{"compound": "WO₃ (amorphous)", "system": "reaction W-O + H2O → W-OH + H-O of one molecule with one W-O bond, attack on W bonded to 6 O, cleaving one typical 1.83 Å bond to O that bridges 2 W at 112°", "method": "r2SCAN on r2SCAN+rVV10 geometries", "remark": "not checked against measurements; a learned potential made the glass; other bonds change too; its cells are open ones, with large voids; the search is unsure in glasses with a metal", "reactant complex energy with respect to the isolated molecule and the empty glass [eV]": -1.15}
{"compound": "Hf₂Si₂O₅N₂ (amorphous)", "system": "reaction Hf-O + NH3 → Hf-NH2 + H-O of one molecule with one Hf-O bond, at one 1.89 Å bond picked as typical, with the attacked Hf bonded to 3 O and 2 N, and the leaving O to 1 Si and 1 Hf at an angle of 157° to the bond", "method": "r2SCAN on r2SCAN+rVV10 geometries", "remark": "not checked against measurements; a learned potential made the glass; the search is unsure in glasses with a metal", "reactant complex energy with respect to the isolated molecule and the empty glass [eV]": -0.35}
{"compound": "HfAl₂O₅ (amorphous)", "system": "reaction Al-O + H2 → Al-H + H-O of one molecule with one Al-O bond, attack on the Al of an AlO4 unit at one 1.8 Å bond chosen for a low saddle point, leaving O shared by 3 Al at 120° and 131° to that bond", "method": "r2SCAN on r2SCAN+rVV10 geometries", "remark": "not checked against measurements; a learned potential made the glass; other bonds change too; the search is unsure in glasses with a metal; includes a lasting rearrangement of the glass", "reactant complex energy with respect to the isolated molecule and the empty glass [eV]": 0.64}
{"compound": "standard-density a-SiO₂ network prepared by the bond-switch technique", "system": "reaction Si-O + HCl → Si-Cl + H-O of one molecule with one Si-O bond, one bond selected for low E_TS, r = 1.64 Å, CN(attacked Si) = 4 O, CN(leaving O) = 2 Si, θ(Si–O–Si) = 113°", "method": "PBE0-D3(BJ) on r2SCAN+rVV10 geometries", "remark": "not checked against measurements; the glass is a bond-switching model", "reactant complex energy with respect to the isolated molecule and the empty glass [eV]": -0.29}
{"compound": "hydrogenated amorphous carbon (a-C:H) with 36% H (modelled as C96H54)", "system": "reaction C=C + HBr → C(Br)-CH of one molecule with one C=C bond, at one 1.34 Å bond picked as typical, with the attacked C bonded to 1 H and 2 C, and the double bond's other C to 3 C at angles of 113° and 127° to the bond", "method": "r2SCAN on r2SCAN+rVV10 geometries", "remark": "not checked against measurements; the glass is a bond-switching model", "reactant complex energy with respect to the isolated molecule and the empty glass [eV]": 0.26}
{"compound": "silicon-rich hydrogenated amorphous silicon nitride (SiN:H) with 13% H (modelled as Si52N56H16)", "system": "reaction Si-H + NH3 → Si-NH2 + H2 of one molecule with one Si-H bond, at one 1.49 Å bond picked for a low transition state, with the attacked Si bonded to 2 H and 2 N, and the leaving H to 1 Si", "method": "PBE0-D3(BJ) on r2SCAN+rVV10 geometries", "remark": "not checked against measurements; the glass is a bond-switching model", "reactant complex energy with respect to the isolated molecule and the empty glass [eV]": -0.31}
{"compound": "La₂Si₂O₇ (amorphous)", "system": "reaction La-O + H2S → La-SH + H-O of one molecule with one La-O bond, single site chosen for a low-energy TS and product: bond length 2.64 Å, La under attack bound to 9 O, departing O bound to 3 La with angles of 95° and 138° to that bond", "method": "r2SCAN+rVV10", "remark": "not checked against measurements; a learned potential made the glass; other bonds change too; the search is unsure in glasses with a metal", "reactant complex energy with respect to the isolated molecule and the empty glass [eV]": -0.66}
{"compound": "Si₄₀O₄₀N₁₈C₁₀H₁₄ model of amorphous SiOCN with 11 at.% hydrogen", "system": "reaction Si-O + H2S → Si-SH + H-O of one molecule with one Si-O bond, one bond selected for low E_TS, r = 1.63 Å, CN(attacked Si) = 4 O, CN(leaving O) = 2 Si, θ(Si–O–Si) = 156°", "method": "PBE0-D3(BJ) on r2SCAN+rVV10 geometries", "remark": "not checked against measurements; the glass is a bond-switching model", "reactant complex energy with respect to the isolated molecule and the empty glass [eV]": -0.61}
{"compound": "InGaZnO₄ (amorphous)", "system": "reaction Zn-O + NH3 → Zn-NH2 + H-O of one molecule with one Zn-O bond, at one 1.95 Å bond picked for a low transition state and for a low product, with the attacked Zn bonded to 4 O, and the leaving O to 2 Zn, 1 Ga and 1 In at angles of 90°, 104° and 157° to the bond", "method": "r2SCAN on r2SCAN+rVV10 geometries", "remark": "not checked against measurements; a learned potential made the glass; other bonds change too; the search is unsure in glasses with a metal", "reactant complex energy with respect to the isolated molecule and the empty glass [eV]": -0.53}
{"compound": "amorphous Ga2O3", "system": "reaction Ga-O + HF → Ga-F + H-O of one molecule with one Ga-O bond, at one 1.84 Å bond picked for a low transition state, with the attacked Ga bonded to 4 O, and the leaving O to 3 Ga at angles of 94° and 118° to the bond", "method": "PBE0-D3(BJ) on r2SCAN+rVV10 geometries", "remark": "not checked against measurements; a learned potential made the glass; the search is unsure in glasses with a metal", "reactant complex energy with respect to the isolated molecule and the empty glass [eV]": -0.34}
{"compound": "borophosphosilicate glass (BPSG) with 3 B and 2 P atoms per 14 Si atoms (Si₂₈B₆P₄O₇₅ cell)", "system": "reaction B-O + H2S → B-SH + H-O of one molecule with one B-O bond, one typical scissile bond of 1.38 Å, first coordination shell of the attacked B: 3 O, of the leaving O: 1 B and 1 P subtending 142°", "method": "rev-vdW-DF2 on r2SCAN+rVV10 geometries", "remark": "not checked against measurements; the glass is a bond-switching model", "reactant complex energy with respect to the isolated molecule and the empty glass [eV]": -0.07}
{"compound": "amorphous TiSi2O6", "system": "reaction Ti-O + NH3 → Ti-NH2 + H-O of one molecule with one Ti-O bond, at one 1.79 Å bond picked as typical, with the attacked Ti bonded to 4 O, and the leaving O to 1 Si and 1 Ti at an angle of 129° to the bond", "method": "r2SCAN on r2SCAN+rVV10 geometries", "remark": "not checked against measurements; a learned potential made the glass; other bonds change too; the search is unsure in glasses with a metal", "reactant complex energy with respect to the isolated molecule and the empty glass [eV]": -0.87}
{"compound": "hydrogenated amorphous silicon carbonitride (SiCN:H) with 21% H (modelled as Si46N32C26H28)", "system": "reaction Si-H + HBr → Si-Br + H2 of one molecule with one Si-H bond, at one 1.49 Å bond picked for a low transition state, with the attacked Si bonded to 1 H and 3 C, and the leaving H to 1 Si", "method": "r2SCAN on r2SCAN+rVV10 geometries", "remark": "not checked against measurements; the glass is a bond-switching model; this glass's gap and easiest reactions may be those of defects", "reactant complex energy with respect to the isolated molecule and the empty glass [eV]": 0.19}
{"compound": "amorphous SnO2", "system": "reaction Sn-O + NH3 → Sn-NH2 + H-O of one molecule with one Sn-O bond, at one 2.12 Å bond picked as typical, with the attacked Sn bonded to 6 O, and the leaving O to 4 Sn at angles of 95°, 100° and 117° to the bond", "method": "r2SCAN+rVV10", "remark": "not checked against measurements; a learned potential made the glass; other bonds change too; the search is unsure in glasses with a metal", "reactant complex energy with respect to the isolated molecule and the empty glass [eV]": 1.71}
{"compound": "a-SiC:H (42 at.% H, Si₄₀C₄₄H₆₀)", "system": "reaction Si-Si + CH3OH → Si-OCH3 + H-Si of one molecule with one Si-Si bond, site picked for a low transition state and a low product: 2.4 Å bond, attacked Si coordinated by 3 C and 1 Si, leaving Si coordinated by 3 C and 1 Si at 96°, 101°, 118° to the bond", "method": "r2SCAN on r2SCAN+rVV10 geometries", "remark": "not checked against measurements; the glass is a bond-switching model", "reactant complex energy with respect to the isolated molecule and the empty glass [eV]": -0.11}
{"compound": "GeSe₂ (amorphous)", "system": "reaction Se-Se + H2 → Se-H + H-Se of one molecule with one Se-Se bond, bond length 2.35 Å at one typical site, Se under attack bonded to 1 Se and 1 Ge, leaving Se to 1 Se and 1 Ge, inclined 94° to the bond", "method": "rev-vdW-DF2 on r2SCAN+rVV10 geometries", "remark": "not checked against measurements; a learned potential made the glass", "reactant complex energy with respect to the isolated molecule and the empty glass [eV]": -0.13}
{"compound": "As₂Se₃ (amorphous)", "system": "reaction As-As + H2 → As-H + H-As of one molecule with one As-As bond, single bond picked as typical, 2.54 Å, attacked As with Se/As neighbour counts 2/1, leaving As with Se/As counts 2/1, angles 86° and 96° to the bond", "method": "r2SCAN on r2SCAN+rVV10 geometries", "remark": "not checked against measurements; a learned potential made the glass", "reactant complex energy with respect to the isolated molecule and the empty glass [eV]": 0.24}
{"compound": "Si₂₈B₂₄N₅₄C₈H₁₀ model of amorphous SiBCN with 8 at.% hydrogen", "system": "reaction Si-C + CH3OH → Si-OCH3 + H-C of one molecule with one Si-C bond, for a single 1.82 Å bond selected for its low transition-state energy, attacked Si coordinated by 3 N and 1 C, leaving C by 1 B and 2 Si at 106° and 133° to that bond", "method": "PBE0-D3(BJ) on r2SCAN+rVV10 geometries", "remark": "not checked against measurements; the glass is a bond-switching model; other bonds change too; this glass's gap and easiest reactions may be those of defects; counted from a lower form of the glass", "reactant complex energy with respect to the isolated molecule and the empty glass [eV]": -0.74}
{"compound": "Al₃O₃N (amorphous)", "system": "reaction Al-O + NH3 → Al-NH2 + H-O of one molecule with one Al-O bond, one representative 1.77 Å bond, attacked Al coordinated by 3 O and 1 N, leaving O by 3 Al at 112° and 114° to that bond", "method": "r2SCAN on r2SCAN+rVV10 geometries", "remark": "not checked against measurements; a learned potential made the glass; other bonds change too; the search is unsure in glasses with a metal", "reactant complex energy with respect to the isolated molecule and the empty glass [eV]": 1.04}
{"compound": "HfSiO₄ (amorphous)", "system": "reaction Si-O + H2S → Si-SH + H-O of one molecule with one Si-O bond, reaction at Si in 4-fold O coordination, cleaving a representative 1.66 Å bond to O that is linked to 1 Si and 2 Hf at 100° and 101° to the cleaved bond", "method": "PBE0-D3(BJ) on r2SCAN+rVV10 geometries", "remark": "not checked against measurements; a learned potential made the glass; the search is unsure in glasses with a metal", "reactant complex energy with respect to the isolated molecule and the empty glass [eV]": -0.02}
{"compound": "amorphous H₁₂Si₁₀₈ (a-Si:H, 10 at.% H)", "system": "reaction Si-H + HCl → Si-Cl + H2 of one molecule with one Si-H bond, scissile Si–H bond of 1.49 Å, picked for low TS energy, attacked Si bound to H at 1.49 Å and Si at 2.34, 2.36, 2.37 Å, leaving H bound to 1 Si", "method": "PBE0-D3(BJ) on r2SCAN+rVV10 geometries", "remark": "not checked against measurements; a learned potential made the glass; some cells of the glass have a lower form", "reactant complex energy with respect to the isolated molecule and the empty glass [eV]": -0.46}
{"compound": "GeS₂ (amorphous)", "system": "reaction S-S + H2O → S-OH + H-S of one molecule with one S-S bond, single S–S bond (2.06 Å) chosen for a low TS energy, attacked S with 1 S and 1 Ge neighbours, leaving S with 1 S and 1 Ge neighbours at an angle of 100° to the bond", "method": "r2SCAN+rVV10", "remark": "not checked against measurements; a learned potential made the glass", "reactant complex energy with respect to the isolated molecule and the empty glass [eV]": -0.47}
{"compound": "hydrogen-free a-SiOC containing 9 at.% carbon (Si₄₂C₁₀O₆₄ cell)", "system": "reaction Si-O + HBr → Si-Br + H-O of one molecule with one Si-O bond, for one representative 1.67 Å Si–O bond, attacked Si coordinated by 3 O and 1 C, leaving O by 2 Si, Si–O–Si angle 131°", "method": "r2SCAN on r2SCAN+rVV10 geometries", "remark": "not checked against measurements; the glass is a bond-switching model", "reactant complex energy with respect to the isolated molecule and the empty glass [eV]": -0.25}
{"compound": "ZnSnO₃ (amorphous)", "system": "reaction Zn-O + H2O → Zn-OH + H-O of one molecule with one Zn-O bond, for one 2.01 Å bond chosen for a low-energy transition state, attacked Zn bonded to 4 O, leaving O bonded to 2 Sn and 1 Zn at 98° and 132° to that bond", "method": "PBE0-D3(BJ) on r2SCAN+rVV10 geometries", "remark": "not checked against measurements; a learned potential made the glass; other bonds change too; the search is unsure in glasses with a metal; includes a lasting rearrangement of the glass", "reactant complex energy with respect to the isolated molecule and the empty glass [eV]": -0.44}